{"formula": "AlMe2Cl adsorbed on β-Si3N4(0001) with 6.0 Cl and 6.0 NH per nm²", "case": "adsorbed as the whole molecule, 0.67 per square nanometre", "xc": "RPA+rSE@PBEsol//r2SCAN+rVV10", "remark": "not checked against measurements; counts from the monomer, though the vapour can be largely dimers; at best metastable, as a reacted form is lower in r2SCAN+rVV10", "adsorption energy, defined as E(adsorbate/surface) − E(surface) − E(free adsorbate) [eV]": -0.41}
{"formula": "cyclo[C(CH₂CH₃)CH₂CH₂CH₂CH₂CH](ads) on Ru(101̄1)", "xc": "rev-vdW-DF2", "remark": "this method missed its lab check", "energy of adsorption (negative = exothermic) [eV]": -1.63, "formation energy relative to CH₄(g) and H₂(g) [eV]": 4.70}
{"formula": "2-dimethylaminoethanol adsorbed on hydroxylated α-Al2O3(0001), with 15.3 bridging OH per nm²", "case": "adsorbed as the whole molecule, 0.73 per square nanometre", "xc": "RPBE-D3//r2SCAN+rVV10", "remark": "not checked against measurements", "adsorption energy, defined as E(adsorbate/surface) − E(surface) − E(free adsorbate) [eV]": -1.01}
{"formula": "adsorbed Mo(CO)₆ on Si(111):CH₃ with every surface Si site bearing one CH₃", "case": "adsorbed as the whole molecule, 0.87 per square nanometre", "xc": "ωB97M-V//r2SCAN+rVV10", "remark": "not checked against measurements", "adsorption energy, defined as E(adsorbate/surface) − E(surface) − E(free adsorbate) [eV]": -0.37}
{"formula": "Si(OEt)4 adsorbed on chlorinated monoclinic HfO2(-111), with 2.3 terminal Cl and 6.9 bridging Cl per nm²", "case": "adsorbed as the whole molecule, 0.76 per square nanometre", "xc": "RPBE-D3//r2SCAN+rVV10", "remark": "not checked against measurements", "adsorption energy, defined as E(adsorbate/surface) − E(surface) − E(free adsorbate) [eV]": -0.70}
{"formula": "XeF₂ on an amorphous SiO₂ film surface with [OH] = 4.1 nm⁻²", "case": "adsorbed as the whole molecule, 0.69 per square nanometre", "xc": "HSE06-D3//r2SCAN+rVV10", "remark": "the same calculation in r2SCAN+rVV10 missed its lab check; one small patch, and a learned potential made the glass; the surface is metastable, as it has a lower form; at best metastable, as a reacted form is lower in r2SCAN+rVV10", "adsorption energy, defined as E(adsorbate/surface) − E(surface) − E(free adsorbate) [eV]": -0.65}
{"formula": "Co(iPr-dad)2 adsorbed on Al/Co-terminated CoAl(110)", "case": "iPr-dad: 1,4-diisopropyl-1,4-diazabutadiene", "xc": "optB88-vdW//rev-vdW-DF2", "remark": "the same calculation in rev-vdW-DF2 missed its lab check", "energy of adsorption (negative = exothermic) [eV]": -2.07, "formation energy w.r.t. Co(s) + CH₄(g) + NH₃(g) + H₂(g) [eV]": 13.56}
{"formula": "clean Si-Co-Si trilayer-terminated CoSi₂(111) with adsorbed SF₆", "case": "adsorbed as the whole molecule, 0.91 per square nanometre", "xc": "r2SCAN+rVV10", "remark": "not checked against measurements; at best metastable, as a reacted form is lower in r2SCAN+rVV10", "adsorption energy, defined as E(adsorbate/surface) − E(surface) − E(free adsorbate) [eV]": -0.22}
{"formula": "CH₄ adsorbed on a bare GaN(101̄0) slab", "case": "adsorbed as the whole molecule, 1.01 per square nanometre", "xc": "ωB97M-V//r2SCAN+rVV10", "remark": "not checked against measurements", "adsorption energy, defined as E(adsorbate/surface) − E(surface) − E(free adsorbate) [eV]": -0.30}
{"formula": "CF2 adsorbed on fluorinated rutile TiO2(110), with 5.2 terminal F and 5.2 bridging F per nm²", "case": "coverage 0.87 per nm², intact", "xc": "RPBE-D3//r2SCAN+rVV10", "remark": "not checked against measurements; depends on the slab's thickness; the surface is metastable, as it has a lower form; at best metastable, as a reacted form is lower in r2SCAN+rVV10", "adsorption energy, defined as E(adsorbate/surface) − E(surface) − E(free adsorbate) [eV]": 0.09}
{"formula": "tBuNH2 adsorbed on Si0.5Ge0.5(100)-(2×1), with one H on each dimer atom", "case": "adsorbed as the whole molecule, 0.82 per square nanometre", "xc": "r2SCAN+rVV10", "remark": "not checked against measurements; one random arrangement of the alloy", "adsorption energy, defined as E(adsorbate/surface) − E(surface) − E(free adsorbate) [eV]": -0.35}
{"formula": "SiH2(NEt2)2 adsorbed on 4H-SiC(0001), with one OH on each top Si atom", "case": "adsorbed as the whole molecule, 0.56 per square nanometre", "xc": "RPBE-D3//r2SCAN+rVV10", "remark": "not checked against measurements; an idealized termination", "adsorption energy, defined as E(adsorbate/surface) − E(surface) − E(free adsorbate) [eV]": -0.63}
{"formula": "BH₃ adsorbed on Mo(110) already carrying 2.9 (CH₃)₃CN adsorbates per square nanometre", "case": "1.75 nm² surface supercell", "xc": "RPBE//rev-vdW-DF2", "remark": "the same calculation in rev-vdW-DF2 missed its lab check on clean surfaces", "energy of adsorption (negative = exothermic) [eV]": -2.04}
{"formula": "CH₃F adsorbed on a bare RuAl(110) slab", "case": "adsorbed as the whole molecule, 1.00 per square nanometre", "xc": "r2SCAN+rVV10", "remark": "this method missed its lab check", "adsorption energy, defined as E(adsorbate/surface) − E(surface) − E(free adsorbate) [eV]": -0.39}
{"formula": "trifluoroacetylacetone (enol) adsorbed on a free monolayer of MoS2", "case": "adsorbed as the whole molecule, 0.72 per square nanometre", "xc": "ωB97M-V//r2SCAN+rVV10", "remark": "not checked against measurements", "adsorption energy, defined as E(adsorbate/surface) − E(surface) − E(free adsorbate) [eV]": -0.66}
{"formula": "cyclo[CH(SiCl₃)CHCHCHCH](ads) on Si-terminated MoSi₂(101̄1) (hexagonal phase)", "xc": "RPBE//rev-vdW-DF2", "remark": "the same calculation in rev-vdW-DF2 missed its lab check", "energy of adsorption (negative = exothermic) [eV]": -0.22, "formation energy referenced to gas-phase HCl, SiH₄, CH₄ and H₂ [eV]": 4.29}